Calculated properties

* CaRhGe2 (Cmcm, No. 63): linear response in PBEsol electron-phonon coupling parameter λel-ph 0.82
* ScPd3H (Pm-3m): r2SCAN net spin moment 0.00 μB/atom
* CdGaPS (Cc, No. 9): HSE06 theoretical smallest direct gap 2.09 eV, density 4.46 g/cm^3, E_compound − E_competing phases 84 meV atom⁻¹
* Rb2InAlF6 (P-1, No. 2): HSE06 theoretical VBM–CBM gap 5.22 eV
* LaW3O9 (P4/mmm, No. 123): r2SCAN density 7.89 g/cm^3, E_compound − E_competing phases 68 meV atom⁻¹, atomisation energy per atom 6.65 eV atom⁻¹, density of states at the Fermi level 0.22 per eV per atom
* SbAsO2F2 (P-1, No. 2): r2SCAN+D4 density 4.76 g/cm^3, E_compound − E_competing phases 31 meV atom⁻¹
* CaIrAl (Cmcm, No. 63): r2SCAN average volume per atom 19.9 A^3/atom
* RaSrMg2S4 (Cm, No. 8): r2SCAN+rVV10 lowest zone-center optical phonon frequency 69 cm⁻¹, maximum phonon frequency ω_max at Γ (with NAC) 441 cm⁻¹, mean infrared-active phonon frequency 111 cm⁻¹
* RhAuBi2 (P-3m1, No. 164): r2SCAN room-temperature resistivity 21.2 micro-ohm cm
* KPt2S3 (R-3m): r2SCAN ε_inf 7.54, lowest zone-center optical phonon frequency 50 cm⁻¹, maximum phonon frequency ω_max at Γ (with NAC) 353 cm⁻¹
* YIrP (P-6m2, No. 187), no spin: r2SCAN average volume per atom 18.9 A^3/atom
* Nb2N3 (Immm, No. 71): r2SCAN, from the optical spectrum intraband plasma energy ħω_p 3.00 eV